Relaxed structures from a DFT study of Cl on O's site next to Mg on Ga's site in Ga2O3 (C2/m)

They can include metastable forms and reference structures, such as a clean host or a free molecule. Learned potentials proposed many of the starting structures, and made any amorphous part.

A periodic cell (ClGa67MgO101, charge +1, net moment 1 μB), relaxed in HSEsol:
170
Lattice="-3.3306 -4.5281 -11.1936 -1.3762 -12.0749 5.5968 -10.7897 6.0374 -5.5968" pbc="T T T"
Ga -13.435 -1.502 -15.142
Ga -13.418 1.516 -15.139
O -12.959 -4.527 -13.371
O -12.977 -1.506 -13.383
O -12.968 1.507 -13.379
Ga -10.118 -3.028 -12.839
Ga -10.113 -0.011 -12.828
O -9.117 -4.54 -12.546
O -9.124 -1.524 -12.536
Ga -13.323 -6.034 -12.228
Ga -13.325 -3.01 -12.24
Ga -13.323 0.002 -12.235
O -11.426 -6.034 -11.555
O -5.34 -4.528 -11.565
O -11.455 -3.013 -11.555
O -11.448 -0.005 -11.546
O -7.368 -6.029 -10.955
O -7.379 -3.039 -10.873
O -13.488 -7.542 -10.844
O -13.502 -4.539 -10.843
O -13.496 -1.507 -10.847
Ga -11.653 -7.571 -10.161
Ga -5.495 -6.033 -10.166
Ga -11.676 -4.513 -10.159
Ga -5.494 -3.022 -10.173
Ga -11.636 -1.496 -10.166
Ga -11.614 1.507 -10.157
Ga -11.595 -10.569 -10.148
Ga -8.896 -6.05 -10.003
O -9.757 -7.601 -9.866
O -9.769 -4.493 -9.88
O -3.612 -6.025 -9.846
O -9.731 -1.496 -9.828
O -9.723 1.493 -9.813
Ga -8.757 -3.003 -9.699
Ga -8.699 -9.063 -9.511
Ga -8.722 0 -9.52
O -11.943 -12.075 -8.993
O -11.966 -9.068 -8.999
O -5.805 -7.552 -9.024
O -11.951 -6.047 -9.026
O -5.827 -4.504 -9.009
O -11.991 -2.999 -9.022
O -5.903 -1.536 -9
O -11.968 0.001 -9.005
O -11.946 3.019 -9.013
Cl -7.947 -6.046 -7.989
O -8.252 -12.095 -7.784
O -8.34 -2.947 -7.848
O -8.271 0.019 -7.758
O -8.284 -9.081 -7.735
Ga -11.484 -6.025 -7.265
Ga -11.528 -3.018 -7.262
Ga -5.382 -1.498 -7.251
Ga -11.49 0.002 -7.251
Ga -11.48 3.019 -7.254
Ga -5.402 -13.588 -7.245
Ga -5.422 -10.572 -7.24
Ga -11.485 -9.064 -7.246
Ga -5.408 -7.562 -7.239
Ga -5.387 -4.517 -7.22
O -4.426 -12.075 -6.959
O -4.426 -9.07 -6.955
O -10.489 -7.544 -6.977
O -4.431 -6.045 -6.955
O -10.523 -4.504 -7.037
O -4.4 -3.005 -6.96
O -10.491 -1.523 -6.987
O -10.501 1.508 -6.96
O -10.488 4.523 -6.967
O -10.504 -10.576 -6.941
Ga -8.598 -13.598 -6.651
Ga -8.61 -10.618 -6.62
Ga -2.506 -3.016 -6.644
Ga -8.608 1.541 -6.616
Ga -8.636 -1.403 -6.52
Ga -8.671 -7.696 -6.44
Mg -8.703 -4.458 -6.371
O -12.807 -9.061 -5.953
O -12.796 -6.036 -5.957
O -6.737 -1.506 -5.987
O -6.731 -13.596 -5.95
O -6.741 -10.584 -5.936
O -6.735 -7.591 -5.927
O -6.704 -4.491 -5.917
O -6.726 1.513 -5.94
O -2.669 -1.503 -5.263
O -8.779 -12.101 -5.228
O -8.785 -9.125 -5.171
O -8.77 -6.133 -5.206
O -2.69 -4.527 -5.248
O -8.777 -2.882 -5.189
O -8.773 0.048 -5.212
O -8.765 3.027 -5.229
Ga -6.907 -12.088 -4.551
Ga -12.975 -7.547 -4.566
Ga -6.879 -3.016 -4.569
Ga -6.874 0.029 -4.56
Ga -6.876 -9.078 -4.518
Ga -6.89 -6.04 -4.542
Ga -6.892 3.028 -4.546
O -11.043 -4.523 -4.268
O -4.988 -15.088 -4.242
O -5.015 -12.086 -4.223
O -4.993 -9.065 -4.221
O -11.083 -7.56 -4.241
O -5.002 -6.043 -4.227
O -4.992 -3.014 -4.229
O -11.098 -1.485 -4.236
O -4.988 0.007 -4.248
O -11.082 1.516 -4.242
Ga -4.018 -4.533 -3.961
Ga -4.003 -1.507 -3.992
Ga -4.013 -13.582 -3.945
Ga -4.028 -10.578 -3.939
Ga -10.135 -9.075 -3.898
Ga -4.016 -7.55 -3.939
Ga -10.104 -6.055 -3.923
Ga -10.115 -2.986 -3.921
Ga -10.112 0.015 -3.926
O -7.241 -10.586 -3.391
O -7.225 -7.557 -3.391
O -7.256 -4.519 -3.403
O -7.223 -1.488 -3.443
O -7.235 1.515 -3.402
O -3.531 -13.581 -2.194
O -3.533 -10.565 -2.19
O -9.624 -9.045 -2.164
O -3.555 -7.545 -2.179
O -9.634 -6.04 -2.174
O -3.553 -4.54 -2.198
O -9.633 -3.009 -2.174
O -3.51 -1.514 -2.247
O -3.535 1.513 -2.215
Ga -6.806 -1.501 -1.695
Ga -6.774 -10.565 -1.633
Ga -6.772 -7.541 -1.632
Ga -6.78 -4.514 -1.64
O -5.777 -12.07 -1.364
O -5.79 -9.056 -1.352
O -5.796 -6.024 -1.351
O -11.868 -4.527 -1.371
O -5.792 -2.992 -1.355
Ga -3.865 -3.023 -1.099
Ga -3.852 -0.009 -1.122
Ga -3.877 -12.073 -1.045
Ga -3.897 -9.056 -1.036
Ga -9.975 -7.537 -1.013
Ga -3.904 -6.036 -1.03
Ga -9.979 -4.53 -1.038
O -2.025 -6.034 -0.357
O -8.118 -4.531 -0.357
O -2.019 -3.014 -0.371
O -2.029 -9.044 -0.349
O -8.099 -7.543 -0.338
O -4.047 -10.565 0.345
O -4.066 -7.541 0.36
O -10.14 -6.036 0.36
O -4.064 -4.51 0.364
Ga -2.169 -10.563 1.028
Ga -2.202 -7.54 1.045
Ga -2.185 -4.53 1.027
O -6.374 -9.054 1.367
O -6.371 -6.031 1.384
Ga -5.378 -10.557 1.622
Ga -5.393 -7.544 1.649
O -2.508 -12.069 2.177
O -2.52 -9.061 2.185
O -2.554 -6.03 2.191
Ga -2.05 -12.079 3.938

A periodic cell (ClGa67MgO101), relaxed in HSEsol:
170
Lattice="-3.3306 -4.5281 -11.1936 -1.3762 -12.0749 5.5968 -10.7897 6.0374 -5.5968" pbc="T T T"
Ga -13.424 1.513 -15.142
O -12.96 -4.532 -13.383
O -12.977 -1.506 -13.385
O -12.973 1.507 -13.381
Ga -10.105 -3.031 -12.831
Ga -10.116 -0.01 -12.835
O -9.124 -1.518 -12.554
O -9.114 -4.546 -12.541
Ga -13.318 -6.034 -12.231
Ga -13.313 -3.015 -12.245
Ga -13.327 0 -12.233
O -11.423 -6.035 -11.55
O -5.34 -4.53 -11.566
O -11.454 -3.013 -11.562
O -11.45 0 -11.552
O -7.366 -6.035 -10.947
O -13.488 -7.545 -10.842
O -13.486 -4.536 -10.846
O -7.39 -3.034 -10.839
O -13.485 -1.505 -10.847
Ga -11.596 -10.571 -10.153
Ga -11.655 -7.567 -10.158
Ga -5.485 -6.037 -10.167
Ga -11.652 -4.505 -10.152
Ga -5.511 -3.018 -10.161
Ga -11.61 -1.5 -10.163
Ga -11.618 1.507 -10.16
Ga -8.901 -6.029 -10
O -9.757 -7.59 -9.864
O -3.6 -6.037 -9.857
O -9.755 -4.47 -9.873
O -9.718 -1.507 -9.845
O -9.727 1.498 -9.825
Ga -8.703 -9.054 -9.51
Ga -8.701 -2.996 -9.514
Ga -8.732 -0.005 -9.537
O -11.945 -12.076 -9.001
O -11.966 -9.069 -9
O -5.787 -7.56 -9.023
O -11.957 -6.045 -9.025
O -5.794 -4.524 -9.018
O -11.992 -2.997 -9.016
O -5.846 -1.506 -9.015
O -11.969 0.004 -9.008
O -11.948 3.022 -9.014
Cl -7.932 -6.063 -7.993
O -8.255 -12.097 -7.778
O -8.222 -2.937 -7.791
O -8.256 0.029 -7.784
O -8.291 -9.077 -7.733
Ga -11.498 -6.028 -7.258
Ga -11.501 -3.015 -7.257
Ga -5.408 -1.503 -7.25
Ga -11.478 3.022 -7.256
Ga -5.406 -13.589 -7.246
Ga -5.412 -10.573 -7.242
Ga -11.491 -9.067 -7.245
Ga -5.399 -7.562 -7.236
Ga -5.412 -4.514 -7.222
Ga -11.495 0.004 -7.249
O -4.423 -12.079 -6.959
O -4.417 -9.071 -6.953
O -10.498 -7.548 -6.977
O -4.434 -6.04 -6.953
O -10.548 -4.525 -7.006
O -4.415 -3.007 -6.961
O -10.515 -1.502 -6.961
O -10.503 1.512 -6.967
O -10.489 4.526 -6.973
O -10.507 -10.576 -6.945
Ga -8.608 -13.601 -6.621
Ga -8.609 -10.616 -6.62
Ga -2.523 -3.017 -6.643
Ga -8.603 -1.49 -6.64
Ga -8.607 1.514 -6.619
Mg -8.676 -4.382 -6.471
Ga -8.677 -7.685 -6.436
O -6.731 -13.59 -5.953
O -12.816 -9.06 -5.956
O -12.813 -6.047 -5.952
O -6.734 -10.577 -5.94
O -6.73 -7.598 -5.929
O -6.686 -4.518 -5.886
O -6.714 -1.479 -5.95
O -6.721 1.522 -5.944
O -2.681 -1.509 -5.259
O -8.774 -12.089 -5.232
O -8.785 -9.121 -5.171
O -8.769 -6.12 -5.226
O -2.696 -4.524 -5.247
O -8.767 -2.896 -5.168
O -8.766 0.027 -5.247
O -8.762 3.021 -5.233
Ga -6.891 -12.077 -4.555
Ga -12.981 -7.545 -4.567
Ga -6.893 -6.025 -4.553
Ga -6.894 -3.015 -4.565
Ga -6.886 0.011 -4.576
Ga -6.865 -9.068 -4.523
Ga -6.892 3.017 -4.548
O -4.988 -15.091 -4.252
O -4.995 -12.072 -4.236
O -4.979 -9.059 -4.22
O -11.083 -7.557 -4.243
O -4.998 -6.047 -4.215
O -11.058 -4.524 -4.244
O -5 -3.012 -4.215
O -11.103 -1.494 -4.217
O -4.991 0.014 -4.236
O -11.072 1.501 -4.245
Ga -4.026 -4.53 -3.958
Ga -4.014 -1.502 -3.982
Ga -10.087 -0.003 -3.954
Ga -10.098 3.013 -3.952
Ga -4.021 -13.582 -3.947
Ga -4.008 -10.571 -3.939
Ga -10.137 -9.075 -3.899
Ga -4 -7.546 -3.936
Ga -10.095 -6.048 -3.94
Ga -10.106 -2.994 -3.926
O -7.224 -10.572 -3.396
O -7.224 -7.549 -3.396
O -7.256 -4.521 -3.388
O -7.232 -1.489 -3.429
O -7.231 1.507 -3.401
O -3.54 -13.584 -2.194
O -3.535 -10.566 -2.184
O -9.63 -9.052 -2.164
O -3.551 -7.541 -2.173
O -9.636 -6.043 -2.182
O -3.554 -4.536 -2.195
O -9.633 -3.013 -2.171
O -3.515 -1.506 -2.238
O -3.542 1.516 -2.2
Ga -6.802 -1.504 -1.69
Ga -6.769 -10.564 -1.634
Ga -6.77 -7.54 -1.637
Ga -6.777 -4.515 -1.634
O -5.783 -12.074 -1.364
O -5.785 -9.053 -1.355
O -11.87 -4.527 -1.372
O -5.795 -6.025 -1.342
O -5.79 -2.995 -1.346
Ga -3.864 -3.017 -1.094
Ga -3.859 0.002 -1.093
Ga -3.891 -12.076 -1.041
Ga -3.891 -9.055 -1.033
Ga -9.975 -7.543 -1.019
Ga -3.903 -6.033 -1.025
Ga -9.981 -4.534 -1.042
O -2.031 -6.026 -0.352
O -8.117 -4.533 -0.353
O -2.016 -3.015 -0.372
O -2.029 -9.045 -0.347
O -8.098 -7.542 -0.344
O -4.054 -10.564 0.35
O -4.066 -7.539 0.364
O -10.141 -6.038 0.357
O -4.064 -4.506 0.37
Ga -2.172 -10.562 1.027
Ga -2.198 -7.544 1.045
Ga -2.178 -4.536 1.028
O -6.372 -9.05 1.364
O -6.37 -6.028 1.386
Ga -5.381 -10.555 1.636
Ga -5.391 -7.543 1.656
O -2.52 -12.07 2.178
O -2.532 -9.062 2.186
O -2.555 -6.033 2.194
Ga -2.056 -12.077 3.937
